Simulation summary

* Si(100) (2×1) reconstructed surface with every dimer atom capped by one H, reaction Mo(MeCp)(CO)2(NO) → MoC8H7NO3* (in which the surface's Si-Si bond parts; Mo(MeCp)(CO)2(NO) = dicarbonyl(methylcyclopentadienyl)(nitrosyl)molybdenum), surface cell area 1.18 nm², p = 10 Pa: transition-state theory on optB88-vdW//r²SCAN+rVV10 (remark: r2SCAN+rVV10 missed its lab check on sticking probabilities; a higher saddle may lie on the way; other bonds change too; with estimated vibrations) log10 of the net rate per site in s⁻¹ at 150 °C, ignoring competing reactions -22.9, log10 of the net rate per site in s⁻¹ at 250 °C, ignoring competing reactions -18.7, log10 of the net rate per site in s⁻¹ at 350 °C, ignoring competing reactions -15.9, log10 of the net rate per site in s⁻¹ at 450 °C, ignoring competing reactions -13.8
* S interstitial embedded within the layer of free-standing single-layer Janus 2H-WSSe: rev-vdW-DF2 (remark: the same atoms are lower as another defect; not checked against measurements) binding energy of the free neutral atom to the sheet (positive if bound) -1.86 eV
* non-crystalline In-Zn oxide of metal composition In:Zn = 1:3, Zn atom (neighbours O at 2.00, 2.02, 2.12 and 2.39 Å; H at 1.62 Å; nearest metal Zn at 2.81 Å; 1.62 Å from the defect) at an O vacancy holding two H (charge 0; as two H on metals; the missing O was bonded to 1 In and 3 Zn; nearest metals Zn at 2.1 Å, Zn at 2.1 Å, Zn at 2.3 Å, In at 2.3 Å and Zn at 3.2 Å): LAK ΔSCF on r²SCAN geometries (remark: not checked against measurements; a learned potential made the glass) Zn 2p chemical shift in binding energy, referenced to the average of all Zn sites in the defect-free film 0.34 eV
* gas-phase reaction InMe2Cl + HF → InMeFCl + CH4: ωB97M-V//PBE0-D3(BJ) (remark: not checked against measurements; the barrier from the reactants' complex may be much higher) H_TS − ΣH(separated reactants) at 298 K, one step 27.1 kJ mol⁻¹, Δ‡G (one step, 298 K, 1 bar, from separated reactants) 66 kJ mol⁻¹, Δ‡G (one step, 500 K, 1 bar, from separated reactants) 93 kJ mol⁻¹, Δ‡G (one step, 700 K, 1 bar, from separated reactants) 121 kJ mol⁻¹
* non-crystalline In-Zn oxide of metal composition In:Zn = 2:1, O atom (bonded to 2 In and 2 Zn; to 3 In and 2 Zn without the defect; 3.24 Å from the defect) at an O vacancy holding one H (charge +1; as H on metal; the missing O was bonded to 3 In; nearest metals In at 1.8 Å, In at 2.1 Å, In at 3.5 Å, In at 3.6 Å and In at 3.6 Å): r²SCAN (remark: not checked against measurements; a learned potential made the glass; includes a lasting rearrangement of the glass; without the cell's charged background, about 0.2 eV higher per unit of positive charge; with the core hole its sign may differ) initial-state O 1s core-level binding energy shift relative to the O average in the defect-free film 0.00 eV, O 1s binding energy shift in the initial-state approximation, relative to the same atom without the defect 0.25 eV
* solution-phase equilibrium C7H4O3²⁻ + [Ni(H2O)6]²⁺ ⇌ [Ni(C7H4O3)(H2O)4]⁰ + 2 H2O (solvent: water), ligand, in any protonation state: salicylate: r²SCAN-D4/SMD//B3LYP-D4 with 12 explicit outer waters (remark: the same calculation in ωB97M-V/SMD missed its lab check; the method's mean absolute error on like measurements is 1.9 log units) decadic logarithm of the complexation constant at 25 °C 11.8
* reactant complex of the gas-phase protolysis MoH2Cp2 + HCOOH → MoH2(HCOO)Cp + CpH, spin singlet: PW6B95-D3(BJ)//ωB97X-D3(BJ) (remark: not checked against measurements) H − H(separated reactants) at 298 K -37.3 kJ mol⁻¹
* TiN(100) (clean surface), reaction [C2H3O2]* + Ru(chd)(CO)3 → [C2H3O2]Ru(chd)(CO)2* + CO (Ru(chd)(CO)3 = tricarbonyl(1,3-cyclohexadiene)ruthenium) at a full inhibitor layer of acetic acid (bound by AcOH → C2H3O2* + ½ H2; 5.6 per nm²), surface cell area 1.78 nm², p = 10 Pa: transition-state theory on rev-vdW-DF2//r²SCAN+rVV10 (remark: not checked against measurements; from a constrained structure, not a true saddle; its electronic state is in doubt; with estimated vibrations) lg(k/s⁻¹) for the reaction starting from the adsorbed state, 250 °C -29.0
* aqueous SiH3-SnH3 + HF reaction (Si–Sn cleavage, SiGeSn cluster model), 3 additional explicit water molecules, 1 M etchant, associative mechanism: LC-ωPBE-D3(BJ)/SMD//B3LYP-D4 (remark: this method missed its lab check; the change with temperature is unreliable; rough, as its top isn't a saddle) log10 k (Eyring, per bond, k in s⁻¹, 80 °C, 1 M etchant) -3.2
* AlB2-type scandium diboride: PBEsol + Boltzmann transport (remark: the same calculation in r2SCAN missed its lab check) electron mean free path λ along a at 295 K, from the ρλ product and the phonon-limited resistivity 13.0 nm, phonon-limited electron mean free path at 295 K along the c axis, calculated as ρλ divided by the phonon-limited resistivity 13.4 nm, a-axis electron mean free path at 295 K (current-weighted average) 14.4 nm, current-weighted electron MFP along c at 295 K 15.0 nm
* Cu (111), bare, (cyclopentadienyl)tris(dimethylamido)hafnium adsorbed on a full inhibitor layer of 1,3-dimethylimidazol-2-ylidene (bound by IMe → C5H7N2* + ½ H2; 3.4 per nm²), less one molecule per cell,, slab cell with a surface area of 1.48 nm²: rev-vdW-DF2//r²SCAN+rVV10 (remark: not checked against measurements) non-dissociative adsorption energy (negative if bound) -0.77 eV
* reaction Ru(tmm)(CO)3* → Ru(CH2C(CH)CH2)(CO)3* + H* on Al-terminated RuAl(100) precovered with 1.9 tmm per nm², 1.61 nm² cell, tmm: trimethylenemethane: harmonic transition-state theory on optB88-vdW//rev-vdW-DF2 (remark: the same calculation in rev-vdW-DF2 missed its lab check on clean surfaces' barriers; may be too fast, as any rise to the separated fragments isn't counted) 200 °C forward rate constant, log10(k/s⁻¹) 2.1, 300 °C forward rate constant, log10(k/s⁻¹) 4.0, 400 °C forward rate constant, log10(k/s⁻¹) 5.3